According to DFT (r2SCAN), interstitial O at the Σ9 (221)[1-10] symmetric tilt grain boundary in CsCl-type RuAl (one solute atom per 0.80 nm²) (remark: not checked against measurements) has a segregation energy from an interstitial site in bulk RuAl (negative if bound) (most stable site) of -1.29 eV.